DFT results

When a (110)-oriented surface of HgNa2Se2 [I4/mmm] (slab thickness = 9.0 Å) is calculated with DFT-LDA, the ionization potential is 5.27 eV.